DFT results

PET-OMat-S (machine-learned potential) gives AlB2-type titanium diboride (ε_biax = +2% in the (0001) plane, all other strains zero) an elastic strain energy of 14.69 meV atom⁻¹ and a mean in-plane stress σ_∥ (positive = tensile) of 13.21 GPa.

DFT-LDA gives zinc-blende ZnS (F-43m) (+1.2% biaxial strain in the (001) plane) an elastic strain energy of 1.678 meV atom⁻¹ and a mean in-plane stress σ_∥ (positive = tensile) of 1.183 GPa.

DFT (PBEsol) gives cassiterite (tin(IV) oxide) (ε_biax = -4.5% in the (001) plane, all other strains zero) an elastic strain energy of 71.66 meV atom⁻¹ and a mean in-plane stress σ_∥ (positive = tensile) of -22.83 GPa.

PBE+D3 gives AlSb (F-43m) (+1.5% biaxial strain in the (110) plane) an elastic strain energy of 4.586 meV atom⁻¹ and a mean in-plane stress σ_∥ (positive = tensile) of 1.622 GPa.

SevenNet-0+D3(BJ) (machine-learned potential) predicts that Sr2NH (R-3m) (+2.4% uniaxial strain along [11-20], other dimensions held) has an elastic strain energy of 2.677 meV atom⁻¹ and a longitudinal stress in uniaxial tension (+) or compression (−) of 1.823 GPa.

vdW-DF-C09 gives TiCd (P4/nmm, No. 129) (ε_biax = +3% in the (001) plane, all other strains zero) (remark: doubtful) an elastic strain energy of 22.50 meV atom⁻¹.

MACE-MPA-0 (machine-learned potential) predicts that hcp yttrium (under biaxial strain of -1.5% in the (112̄0) plane) has an elastic strain energy of 4.083 meV atom⁻¹ and a mean in-plane stress σ_∥ (positive = tensile) of -1.352 GPa.

GFN1-xTB (tight binding) predicts that SiSn (P63mc) (+2.25% biaxial strain in the (0001) plane) has an elastic strain energy of 9.626 meV atom⁻¹ and a mean in-plane stress σ_∥ (positive = tensile) of 2.363 GPa.

DFT (PBE) predicts that magnesium germanium nitride (MgGeN₂) (R3̄m, No. 166) (+1.6% uniaxial strain parallel to [0001]) has an elastic strain energy of 3.041 meV atom⁻¹ and a longitudinal stress in uniaxial tension (+) or compression (−) of 6.357 GPa.

PBE+D3(BJ) gives zinc blende boron monophosphide (F4̄3m, No. 216) (-0.75% uniaxial strain parallel to [111]) an elastic strain energy of 0.895 meV atom⁻¹ and a longitudinal stress in uniaxial tension (+) or compression (−) of -3.215 GPa.

DFT (PBEsol) gives zinc monoxide (ZnO) (under biaxial strain of -2.4% in the (0001) plane) an elastic strain energy of 10.42 meV atom⁻¹ and a mean in-plane stress σ_∥ (positive = tensile) of -5.217 GPa.

PET-OMat-S (machine-learned potential) predicts that SiGe (Pmma) (-1% biaxial strain in the (001) plane) has an elastic strain energy of 1.883 meV atom⁻¹ and a mean in-plane stress σ_∥ (positive = tensile) of -1.382 GPa.

PET-MAD-S 1.6 (machine-learned potential) predicts that AlB2-type NbB2 (P6/mmm) (+2% uniaxial strain along [11-20]) has an elastic strain energy of 4.029 meV atom⁻¹ and a longitudinal stress in uniaxial tension (+) or compression (−) of 6.912 GPa.

revPBE+D3(BJ) gives cadmium(II) telluride (CdTe) (ε_biax = +3% in the (001) plane, all other strains zero) an elastic strain energy of 16.24 meV atom⁻¹ and a mean in-plane stress σ_∥ (positive = tensile) of 2.386 GPa.

MACE-MPA-0 (machine-learned potential) predicts that cubic BAs (F-43m) (+3% uniaxial strain along [111]) has an elastic strain energy of 9.983 meV atom⁻¹ and a longitudinal stress in uniaxial tension (+) or compression (−) of 7.835 GPa.

DFT (PBE) gives hexagonal close-packed elemental magnesium (under biaxial strain of +1.5% in the (0001) plane) (remark: doubtful) an elastic strain energy of 2.370 meV atom⁻¹.

PBE+D4 predicts that aluminium nitride (AlN) (under biaxial strain of -1% in the (0001) plane) has an elastic strain energy of 3.180 meV atom⁻¹ and a mean in-plane stress σ_∥ (positive = tensile) of -4.831 GPa.

MS2 gives Ge₃Si (P4̄m2, No. 115) (under biaxial strain of +3% in the (001) plane) an elastic strain energy of 17.20 meV atom⁻¹ and a mean in-plane stress σ_∥ (positive = tensile) of 4.108 GPa.

DFT (PBEsol) predicts that lead titanium oxide (PbTiO₃) (P4mm, No. 99) (under biaxial strain of +1.5% in the (001) plane) has an elastic strain energy of 2.946 meV atom⁻¹ and a mean in-plane stress σ_∥ (positive = tensile) of 2.747 GPa.

PET-OMat-S (machine-learned potential) gives tetragonal germanium oxide (under biaxial strain of +1% in the (001) plane) an elastic strain energy of 1.773 meV atom⁻¹ and a mean in-plane stress σ_∥ (positive = tensile) of 2.810 GPa.

DFT (PBEsol) gives KZnAs (P63/mmc) (+1% uniaxial strain along [0001]) an elastic strain energy of 0.246 meV atom⁻¹ and a longitudinal stress in uniaxial tension (+) or compression (−) of 0.402 GPa.

DFT (PBEsol) gives lithium fluoride (LiF) (+0.5% uniaxial strain parallel to [001]) an elastic strain energy of 0.058 meV atom⁻¹.

AM05 predicts that fluorite cadmium difluoride (Fm3̄m, No. 225) (under biaxial strain of -1.6% in the (001) plane) has an elastic strain energy of 3.795 meV atom⁻¹ and a mean in-plane stress σ_∥ (positive = tensile) of -3.123 GPa.

PBE+D3 gives zinc-blende GaSb (F-43m) (+1.5% biaxial strain in the (110) plane, other dimensions held) an elastic strain energy of 4.403 meV atom⁻¹ and a mean in-plane stress σ_∥ (positive = tensile) of 1.678 GPa.

PET-OMat-S+D3(BJ) (machine-learned potential) predicts that 3R-copper(I) gallium oxide (+3.6% uniaxial deformation along [0001], cell otherwise fixed) has an elastic strain energy of 19.70 meV atom⁻¹ and a longitudinal stress in uniaxial tension (+) or compression (−) of 15.16 GPa.

PET-MAD-S 1.6 (machine-learned potential) predicts that rhombohedral barium titanium oxide (-1.5% uniaxial strain parallel to [0001]) has an elastic strain energy of 2.136 meV atom⁻¹ and a longitudinal stress in uniaxial tension (+) or compression (−) of -3.587 GPa.

DFT (PBEsol) gives ScAlN₂ (P4̄m2, No. 115) (ε_biax = -2.4% in the (001) plane, all other strains zero) an elastic strain energy of 16.84 meV atom⁻¹ and a mean in-plane stress σ_∥ (positive = tensile) of -9.517 GPa.

PET-OMat-S (machine-learned potential) predicts that L12 scandium trialuminide (ε_biax = +2.4% in the (111) plane, all other strains zero) has an elastic strain energy of 11.52 meV atom⁻¹ and a mean in-plane stress σ_∥ (positive = tensile) of 4.381 GPa.

DFT (PBE) gives dhcp metallic silver (under biaxial strain of -4.5% in the (0001) plane) (remark: doubtful) an elastic strain energy of 49.88 meV atom⁻¹.

MACE-MPA-0+D3(BJ) (machine-learned potential) gives Ga₂AlN₃ (P3m1, No. 156) (under biaxial strain of +2% in the (0001) plane) an elastic strain energy of 11.10 meV atom⁻¹ and a mean in-plane stress σ_∥ (positive = tensile) of 7.797 GPa.

PET-OMat-S (machine-learned potential) predicts that LaZn (Pm3̄m, No. 221) (under biaxial strain of -0.5% in the (110) plane) has an elastic strain energy of 0.336 meV atom⁻¹ and a mean in-plane stress σ_∥ (positive = tensile) of -0.427 GPa.

DFT (PBEsol) gives calcium carbodiimide (CaCN₂) (R3̄m, No. 166) (ε_biax = +1.5% in the (0001) plane, all other strains zero) an elastic strain energy of 2.400 meV atom⁻¹ and a mean in-plane stress σ_∥ (positive = tensile) of 1.981 GPa.